compound	system	theory	remark	⁷³Ge hyperfine principal value A1 (ordered by increasing magnitude) [MHz]	principal HFCC A(⁷³Ge), intermediate in magnitude [MHz]	⁷³Ge principal hyperfine coupling constant (largest in magnitude) [MHz]
α-quartz germanium dioxide	defect pair of an Al substitutional on Ge and an Y substitutional on Ge, charge -1, spin 1/2, about C1 symmetry, nucleus: Ge with 4 O at 1.71 to 1.75 Å, 3.58 Å from the atom with the most spin	HSE06	the isotropic part lacks core polarization	1.82	1.85	1.95